Computed values

DD-RSH-CAM run on cubic GaAl3P4 (space group P-43m), C_Ga defect, an ordered alloy finished: r_min(C–P), charge state q = +1 = 1.98 angstrom, displacement of C from the lattice site in charge state +1 = 0.03 angstrom, r_min(C–P), charge state q = 0 = 2.01 angstrom, displacement of C from the lattice site in charge state 0 = 0.02 angstrom, r_min(C–P), charge state q = -1 = 1.85 angstrom, displacement of C from the lattice site in charge state -1 = 0.87 angstrom